Computed values

aminated m-HfO2(001) (3.8 μ-NH2 nm⁻², 3.8 μ-OH nm⁻²), intact adsorbed CO, areal coverage of 0.95 per square nanometer
functional: r2SCAN on r2SCAN+rVV10 geometries
remark: the surface is metastable, as it has a lower form
ΔE_vac relative to the adsorbate-free surface: -0.07 eV